Simulation summary

At the r2SCAN+rVV10 level, a 4-atom Cu cluster on β-Si3N4(0001) with 6.0 Si-H and 6.0 NH per nm² (unreacted with the surface) (remark: this method missed its lab check; rests on an intact structure that is metastable against reacting with the surface; the flat form isn't level) shows an energy of the heaped or upright form less the flat-lying form of -0.06 eV.
According to PBEsol, O interstitial in a TiN(001)/amorphous Al2O3/TiN(001) stack with 5.2 additional O per nm² (3.2 Å inside the electrode from interface 1, 8.6×10¹³ per cm²) (remark: one site in one model) has a Bader charge of the O atom of -1.11 e.
At the transition-state theory on HSE06-D3(BJ)//r2SCAN+rVV10 level, the reaction [C5H13O2Si]* + Ru(tmm)(CO)3 → [C5H13O2Si]Ru(tmm)(CO)2* + CO (Ru(tmm)(CO)3 = tricarbonyl(trimethylenemethane)ruthenium) at a full inhibitor layer of trimethoxy(propyl)silane (bound by Si(nPr)(OMe)3 + H* → SiC5H13O2* + CH4O; 2.5 per nm²), less one molecule per cell, on OH-terminated amorphous HfO2 (6.7 OH nm⁻²) (1.19 nm² cell, gas at 10 Pa) (remark: not checked against measurements; an unconfirmed saddle; one patch of a glass that a learned potential made; with estimated vibrations) shows a log10 of the rate constant of the reaction from the adsorbed state in s⁻¹ (250 °C) of -5.6.
According to HSE06-D3//r2SCAN+rVV10, Mo(NMe2)4 adsorbed on diamond(100)-(2×1), with one H on each dimer atom (coverage 0.99 per nm², intact) (remark: not checked against measurements) has an adsorption energy (negative if bound) of -0.67 eV.